DFT results

At the HSE06+D3 level, B2Cl3I3 [P-6, hexagonal] (at 1.5 GPa) shows a theoretical Eg^dir of 3.599 eV. At the GW (G₀W₀@HSE06) level, NbOBr2I [C2] shows a theoretical Eg^dir of 2.796 eV.